{"formula": "Ca2InAlSe5 (calcium indium aluminum selenide)", "sg": "Cmc2_1", "case": "at 300 K", "xc": "r2SCAN+rVV10", "median group velocity of heat-carrying phonons along the direction of highest thermal conductivity [km/s]": 1.3, "median τ of heat-carrying phonons along the κ_max direction [ps]": 2.3}
{"formula": "tellurium trioxide", "sg": "C2/m", "case": "at 600 K", "xc": "r2SCAN+rVV10", "κ-weighted median phonon group velocity for transport along the least conductive direction [km/s]": 1.3, "median lifetime of the phonons responsible for heat conduction along the hardest heat-flow direction [ps]": 18}
{"formula": "PdAuF6 (palladium gold fluoride)", "sg": "P-1", "case": "at 300 K", "xc": "r2SCAN+rVV10", "median group velocity of heat-carrying phonons along the direction of highest thermal conductivity [km/s]": 1.7, "median τ of heat-carrying phonons along the κ_max direction [ps]": 4.1}
{"formula": "Cs2RbV3F12 (cesium rubidium vanadium fluoride)", "sg": "P-1", "case": "at 300 K", "xc": "r2SCAN+U", "κ-weighted median phonon group velocity for transport along the least conductive direction [km/s]": 1.3, "median lifetime of the phonons responsible for heat conduction along the hardest heat-flow direction [ps]": 2.3}
{"formula": "Ba2OTe", "sg": "P4/nmm", "case": "at 300 K", "xc": "r2SCAN+rVV10", "median group velocity of heat-carrying phonons along the direction of highest thermal conductivity [km/s]": 1.4, "median τ of heat-carrying phonons along the κ_max direction [ps]": 9.9}
{"formula": "monoclinic manganese metavanadate", "case": "at 600 K", "xc": "r2SCAN+U", "κ-weighted median phonon group velocity for transport along the least conductive direction [km/s]": 1.9, "median lifetime of the phonons responsible for heat conduction along the hardest heat-flow direction [ps]": 0.48}
{"formula": "In5S5Br", "sg": "Pmn21", "case": "at 300 K", "xc": "r2SCAN", "κ-weighted median phonon group velocity for transport along the least conductive direction [km/s]": 1.0, "median lifetime of the phonons responsible for heat conduction along the hardest heat-flow direction [ps]": 7.4}
{"formula": "Cr1 O5 Se1", "sg": "P-1", "case": "at 300 K", "xc": "r2SCAN", "median group velocity of heat-carrying phonons along the direction of highest thermal conductivity [km/s]": 2.8, "median τ of heat-carrying phonons along the κ_max direction [ps]": 5.5}
{"formula": "ZnAs2O4", "sg": "P42/mbc", "case": "at 600 K", "xc": "r2SCAN", "κ-weighted median phonon group velocity for transport along the least conductive direction [km/s]": 1.8, "median lifetime of the phonons responsible for heat conduction along the hardest heat-flow direction [ps]": 3.4}
{"formula": "NaNbO2 (sodium niobium oxide)", "sg": "P6_3/mmc", "case": "at 300 K", "xc": "r2SCAN", "κ-weighted median phonon group velocity for transport along the least conductive direction [km/s]": 3.0, "median lifetime of the phonons responsible for heat conduction along the hardest heat-flow direction [ps]": 20}
{"formula": "ordered Mg0.8Cd0.2Se", "sg": "P3m1", "case": "at 300 K", "xc": "r2SCAN+rVV10", "κ-weighted median phonon group velocity for transport along the least conductive direction [km/s]": 1.9, "median lifetime of the phonons responsible for heat conduction along the hardest heat-flow direction [ps]": 93}
{"formula": "h-boron nitride", "sg": "P6_3/mmc", "case": "at 600 K", "xc": "r2SCAN+rVV10", "median group velocity of heat-carrying phonons along the direction of highest thermal conductivity [km/s]": 9.8, "median τ of heat-carrying phonons along the κ_max direction [ps]": 2.6}
{"formula": "Br7 Nb3 S1", "sg": "P3m1", "case": "at 300 K", "xc": "r2SCAN+rVV10", "κ-weighted median phonon group velocity for transport along the least conductive direction [km/s]": 1.4, "median lifetime of the phonons responsible for heat conduction along the hardest heat-flow direction [ps]": 37}
{"formula": "RhPS4", "sg": "P-1", "case": "at 600 K", "xc": "r2SCAN+rVV10", "median group velocity of heat-carrying phonons along the direction of highest thermal conductivity [km/s]": 4.2, "median τ of heat-carrying phonons along the κ_max direction [ps]": 5.3}
{"formula": "CaI2", "sg": "P-3m1", "case": "at 300 K", "xc": "r2SCAN+rVV10", "median group velocity of heat-carrying phonons along the direction of highest thermal conductivity [km/s]": 1.2, "median τ of heat-carrying phonons along the κ_max direction [ps]": 12}
{"formula": "MoCl3", "sg": "P-31c", "case": "at 600 K", "xc": "r2SCAN+U+rVV10", "κ-weighted median phonon group velocity for transport along the least conductive direction [km/s]": 1.2, "median lifetime of the phonons responsible for heat conduction along the hardest heat-flow direction [ps]": 5.9}